F8 K3 Na3 Ni1 (R-3m); r²SCAN+U; field gradient Vzz (K): -4.22 ×10²¹ V/m²; field gradient's asymmetry (K): 0.15; quadrupole coupling size (K): 6.16 MHz; highest NQR line (K): 3.09 MHz; field gradient Vzz (Na): 0.99 ×10²¹ V/m²; field gradient's asymmetry (Na): 0.22
Ir2 Mg1 Sc1 (Fm-3m); r²SCAN; colour CIELAB (L*): 77; colour CIELAB (a*): 9; colour CIELAB (b*): 4; colour CIELAB (C*): 10